## Os$_{2}$Si$_{3}$ (Pbcn)
r²SCAN results
electron effective mass m$_{n}$* (density of states): 0.62 m0
effective conduction band density of states (300 K): 1.2e+19 cm^-3
energy distance from the lowest conduction band to the next: 0.00 eV
hole mass: 0.40 m0
hole DOS mass m$_{dh}$: 0.48 m0
effective density of states in the valence band at 300 K: 8.4e+18 cm^-3

## Ag2NiF8 (P21/c)
r2SCAN+U results
electron effective mass m$_{n}$* (density of states): 2.8 m0
effective conduction band density of states (300 K): 1.2e+20 cm^-3
energy separation to the next conduction band of the same spin: 0.00 eV
hole mass: 5.7 m0
hole DOS mass m$_{dh}$: 5.6 m0
effective density of states in the valence band at 300 K: 3.3e+20 cm^-3